LDA predicts that UPt2Sn in P63/mmc (+2.4% biaxial strain in the (0001) plane) has a density of states N(E) averaged over approximately E_F ± 0.2 eV of 1.545 states/eV per atom, a near-E_F spin polarization of 33.87 %, a highest spin moment of any atom of 0.881 Bohr magnetons, a strain energy per atom of 10.86 meV atom⁻¹ and a mean in-plane stress σ_∥ (positive = tensile) of 3.546 GPa.
r2SCAN+D3(BJ) gives PdAgBr₆ in C2/m, #12 (under biaxial strain of +1% in the (001) plane) an average volume per atom of 28.9 Å³/atom.